Simulation summary

DFT-PBE run on monoclinic BeB2O4 (space group P21) finished: theoretical density = 3.09 g/cm³, atomization energy per atom = 6.54 eV/atom
DFT-PBE run on monoclinic Cs2Hg3I8 (space group Cm) finished: theoretical density = 4.57 g/cm³, energy relative to competing phases = -10 meV per atom, atomization energy per atom = 1.69 eV/atom; vs expt.: density = 5.14 g/cm³ (single crystal)
DFT-r2SCAN run on hexagonal YGa2 (space group P6/mmm) finished: theoretical density = 6.07 g/cm³, atomization energy per atom = 4.04 eV/atom, density of states at the Fermi level = 0.36 per eV per atom
DFT-r2SCAN run on monoclinic Ba3CuBeO5 (space group P21/m) finished: theoretical density = 5.21 g/cm³, energy relative to competing phases = 62 meV per atom, atomization energy per atom = 5.21 eV/atom
DFT-r2SCAN run on hexagonal Ta2Ni3P (space group P63/mmc) finished: theoretical density = 12.53 g/cm³, atomization energy per atom = 6.03 eV/atom, density of states at the Fermi level = 0.532 per eV per atom
r2SCAN+rVV10 run on tetragonal Na2Ga3 (space group I4/mmm) finished: theoretical density = 3.73 g/cm³, atomization energy per atom = 2.42 eV/atom
DFT-PBE run on tetragonal NaAgF4 (space group I4/mcm) finished: theoretical density = 3.97 g/cm³, energy relative to competing phases = -123 meV per atom, atomization energy per atom = 3.08 eV/atom; vs expt.: density = 4.23 g/cm³ (KBrF4 type, powder, X-ray density)
DFT-r2SCAN run on orthorhombic TaNbNi4Ir2 (space group Amm2) finished: theoretical density = 14.12 g/cm³, atomization energy per atom = 6.36 eV/atom, density of states at the Fermi level = 0.32 per eV per atom